Crystal; Case; Method; Remark; Result
indium gallium oxide (amorphous, 1 In per 2 Ga); "O atom (bonded to 1 In and 2 Ga; 3.98 Å from the defect) at interstitial H (charge +1; as a hydroxyl; nearest metals Ga at 2.5 Å, Ga at 2.5 Å, Ga at 2.7 Å, Ga at 3.3 Å and Ga at 3.5 Å)"; HSE06 on r2SCAN geometries; "such values missed their lab check; a learned potential made the glass"; ¹⁷O NMR quadrupolar coupling parameter C_Q 5.09 MHz
a-InGaZnO₄ at a low density of 5.53 g/cm³; "O atom (neighbours Zn at 1.88 Å (which has 3 O), Zn at 1.93 Å (4 O), In at 2.01 Å (4 O); 3.39 Å from the defect) at an O vacancy (charge +2; the missing O was bonded to 2 In and 1 Zn; nearest metals Zn at 2.8 Å, In at 2.9 Å, Zn at 3.2 Å, In at 3.3 Å and Ga at 3.6 Å)"; r²SCAN; "such values missed their lab check; a learned potential made the glass; the sign means little, as η is near 1"; "¹⁷O NMR quadrupolar coupling parameter C_Q 3.72 MHz; quadrupole asymmetry parameter η 0.98"
amorphous phase of In-Ga-Zn-O with 2:1:2 cation stoichiometry; "O atom (bonded to 3 In; 2.94 Å from the defect) at interstitial H (charge -1; as H on metal; nearest metals Zn at 1.6 Å, Ga at 1.8 Å, In at 3.0 Å, Zn at 3.5 Å and In at 3.5 Å)"; LAK on r2SCAN geometries; "such values missed their lab check; a learned potential made the glass; usually not the lowest form at this charge; includes a lasting rearrangement of the glass"; ¹⁷O NMR quadrupolar coupling parameter C_Q 5.03 MHz
indium zinc oxide (amorphous, 1 In per 1 Zn); O atom (bonded to 3 In and 1 Zn at 2.15 to 2.22 Å), pristine, quenched model 4; LAK on r2SCAN geometries; "such values missed their lab check; a learned potential made the glass"; ¹⁷O NMR quadrupolar coupling parameter C_Q 1.55 MHz
amorphous phase of In-Ga-Zn-O with 4:1:1 cation stoichiometry; "O atom (neighbours Zn at 1.98 Å (which has 5 O), In at 2.13 Å (4 O), In at 2.16 Å (6 O), In at 2.22 Å (6 O); 2.96 Å from the defect) at an O vacancy (charge 0; the missing O was bonded to 2 In, 1 Ga and 1 Zn; nearest metals Ga at 1.3 Å, In at 2.0 Å, In at 2.4 Å, Zn at 2.5 Å and In at 3.5 Å)"; r²SCAN; "such values missed their lab check; a learned potential made the glass"; "¹⁷O NMR quadrupolar coupling parameter C_Q -1.74 MHz; quadrupole asymmetry parameter η 0.41"
amorphous In-Ga-Zn oxide (In:Ga:Zn = 1:3:2); "O atom (bonded to 1 In and 2 Ga; 3.34 Å from the defect) at interstitial H (charge -1; as a hydroxyl; nearest metals Zn at 2.4 Å, In at 2.7 Å, Ga at 2.7 Å, Zn at 2.7 Å and In at 2.8 Å)"; LAK on r2SCAN geometries; "such values missed their lab check; a learned potential made the glass; metals trap two of the electrons, and in HSE06 such forms are almost never as stable as charge +1; includes a lasting rearrangement of the glass"; ¹⁷O NMR quadrupolar coupling parameter C_Q 3.58 MHz
amorphous In-Ga-Zn oxide (In:Ga:Zn = 3:2:1); "O atom (bonded to 3 In; to 2 In and 1 Ga without the defect; 1.79 Å from the defect) at an O vacancy (charge +2; the missing O was bonded to 2 In and 1 Ga; nearest metals In at 2.0 Å, In at 2.4 Å, Ga at 2.6 Å, Ga at 3.0 Å and Ga at 3.4 Å)"; LAK on r2SCAN geometries; "such values missed their lab check; a learned potential made the glass"; ¹⁷O NMR quadrupolar coupling parameter C_Q 3.40 MHz
amorphous phase of In-Ga-Zn-O with 2:2:1 cation stoichiometry; O atom (bonded to 3 In and 1 Ga at 2.04 to 2.36 Å), pristine, quenched model 6; HSE06 on r2SCAN geometries; "such values missed their lab check; a learned potential made the glass"; ¹⁷O NMR quadrupolar coupling parameter C_Q 3.03 MHz